1. Cs2PtSe2 [Immm]: r2SCAN+rVV10 shear modulus G 14.2 GPa, Young's modulus of elasticity 37.4 GPa, transverse contraction ratio 0.31, mass per unit volume 6.52 g/cc, B 31.5 GPa, A_U 3.9
2. Ba4TiIr3O12 [R-3m]: r2SCAN meta-GGA plasma frequency 0.99 eV, RMS Fermi velocity 1.24 ×10⁵ m/s, ρλ 65.0 ×10⁻¹⁶ Ω m², lowest plasma frequency ω_p 0.93 eV, ω_p,max 1.11 eV, ρλ product along the best axis 55.4 ×10⁻¹⁶ Ω m²
3. GeBrCl [P-1]: HSE06 hybrid DFT theoretical smallest direct band-gap energy E_g,dir 3.59 eV, theoretical energy gap including spin-orbit interaction 3.31 eV
4. FrK2VO4 [I-42m]: r2SCAN + SOC r2SCAN gap with SOC 4.19 eV